{"compound": "fluorinated anatase TiO₂(101) slab with F densities of 5.2 nm⁻² (terminal) and 5.2 nm⁻² (bridging)", "system": "surface Ti atom (bonded to 2 F and 3 O, and to 2 O of the adsorbate; 1.0 Å below the adsorbate-free surface's top heavy atom) beside intact adsorbed acetylacetone (enol), coverage 0.86 per nm²", "method": "r2SCAN on r2SCAN+rVV10 geometries", "remark": "a bond of the surface opens", "Bader charge of Ti (ground state) [e]": 2.39}